potassium cyanide (KCN) (Imm2) by DFT-r2SCAN => V/N 22.6 Å³ per atom
Y3Ni2Ge3Si (Cm) by DFT-r2SCAN => enthalpy of formation -0.83 eV per atom
bismuth arsenate (BiAsO4) (P21/m) by DFT-PBE => magnetic moment per atom 0.00 μ_B/atom
N3 Nb1 Zr1 (R3c) by DFT-r2SCAN => V/N 12.2 Å³ per atom